According to DFT-LDA, the (100) face of barium thioaluminate in No. 97 (15.3 Å thick) has an ionization potential of 6.35 eV.
At the DFT (PBEsol) level, Ni5IrCoMn2 in No. 8 shows a mean atomic volume of 11.1 Å³/atom.
At the optPBE-vdW level, Al substituting for Ge (4-fold site) in La2Zn4SnGe3 in C222 (1 in 9) shows a density of states within about 0.4 eV of the Fermi energy of 0.437 states/eV per atom.
According to DFT (PBEsol), neutral antisite Ru on the Sc sublattice in IrRuTaSc in No. 216 (periodic cell with 32 atoms) has a density of states within about 0.4 eV of the Fermi energy of 0.689 states/eV per atom.
At the HSE06 hybrid DFT level, Se replacing P (next to 4 Al) in Al2GaInP4 in No. 17 (sublattice concentration 1/16) shows a calculated widest DOS gap near the Fermi level EF of 1.895 eV and a calculated E_gap (HOMO-LUMO) of 0.000 eV.
According to r2SCAN meta-GGA, In2Ag8Mg in No. 12 has a mean atomic volume of 18.2 Å³/atom.
At the r²SCAN+SOC level, Zr6GeSb2 in P-62m (remark: doubtful: it includes the strain energy of another functional's geometry) shows a formation enthalpy of -0.81 eV atom⁻¹.
According to r2SCAN meta-GGA, a neutral Ar interstitial in In4AlPAs4 in Cm (30-atom cell, from the pure elements) has a defect formation energy of 3.43 eV.